Calculated properties

Formula; Case; Theory; Remark; Energy difference from the wurtzite phase, E − E_wurtzite [meV per formula unit]
rock-salt AlN co-doped with 4.17 at.% In and 4.17 at.% Gd (cation basis); no applied stress, one SQS realization with cell contents Al44In2Gd2N48; DFT-PBEsol; the same calculation in r2SCAN+rVV10 missed its lab check; 293.0